Computed values

Compound & Space group & System & Functional & Remark & WF [eV] \\
\hline
(010) Rh$_6$Zr$_5$Sc surface & Cmmm & slab thickness = 6.9 Å & HSE06 & - & 4.0 \\
(110) Zn$_5$Cu$_4$Ag surface & P4/mmm & slab thickness = 6.0 Å & r2SCAN & - & 4.6 \\
Sc3Ir2Zn & P4/mmm & (110) surface, 6.7 Å film & r2SCAN & - & 3.9 \\
TiRhCuSn & F-43m & (110) surface, 8.8 Å film & optB88-vdW & - & 4.5 \\
Ti2Mo5 & R-3m & (0001) surface, 12.7 Å film & rMS-RPBEl & - & 3.8 \\
HfZr2C3 & P-3m1 & (10-10) surface, 5.7 Å film & HSE06 & - & 3.8 \\
zirconium(IV) telluride & R$\bar{3}$m & two-dimensional crystal, 1 layer thick & HSEsol+SOC & doubtful & 4.9 \\
(11$\bar{2}$0) AlGaPd$_2$Mg$_4$ surface & P$\bar{6}$m2 & slab thickness = 10.9 Å & LDA & - & 4.4 \\
(110) AlYSi surface & I4$_1$md & slab thickness = 4.3 Å & LDA & - & 3.7 \\
(110) SnFeNbLi surface & F$\bar{4}$3m & slab thickness = 8.6 Å & r2SCAN & - & 3.5 \\
(11$\bar{2}$0) PtCo$_3$Rh surface & R3m & slab thickness = 5.2 Å & r2SCAN & - & 4.6 \\
Mg6Ir2Ag & P-3m1 & (11-20) surface, 6.8 Å film & PBEsol & - & 4.0 \\